When an I atom (bonded to Ti) of intact adsorbed TiI4 on bare Si(100), with buckled dimers (p(2×2)) (coverage 0.85 per nm²) is calculated with r2SCAN on r2SCAN+rVV10 geometries (remark: at best metastable, as a reacted form is lower), the Bader charge of I (ground state) is -0.53 e.
We ran r2SCAN on I migration by the interstitial mechanism in TaN (space group P-6m2) (at rest I takes a site of N and pushes that atom out, at the highest saddle for diffusion within the (001) plane, I next to 4 N and 4 Ta, host N/Ta displaced off the lattice sites) and found that its Bader charge of I is -0.12 e and its Bader volume of I is 17.0 Å³.
We ran r2SCAN on I$_{\mathrm{Te}}$-Va$_{\mathrm{Cd}}$ in cadmium telluride (charge -1, atom: I with 3 Cd at 2.98 Å, part of the defect) and found that its Bader charge of I (ground state) is -0.46 e.